AlGaIn2S6 (Cm) by PBE0@PBE => theoretical bandgap 2.6 eV
CuLa4LiO8 (Cmmm) by DFT-LDA => reciprocal of the direction-averaged inverse hole effective mass 1.679 m_0